DFT results

Si_Ge in Ni4La2GeP3 in P-4m2 (1/4 substitution) was studied in optB88-vdW (remark: doubtful: it includes the strain energy of another functional's geometry), where its substitution energy equals -0.22 eV.
Within HSE06, Cu substituting for Ga in Y2GaSi2 in P4/mbm (1 in 6) (remark: doubtful) is found to have a substitution energy of -0.02 eV.